When NaZn2AlTe4 (space group I-42m) is calculated with DFT-PBEsol, the heat of formation is -0.46 eV atom⁻¹.